Formula & Theory & Remark & Segregation energy, E$_{seg}$, with respect to the most stable bulk site in Rh (negative for attraction) [eV] \\
\hline
GB diffusion of F in fcc Rh, Σ9 (221)[1-10] symmetric tilt boundary & PBEsol & the same calculation in r2SCAN missed its lab check & -1.27 \\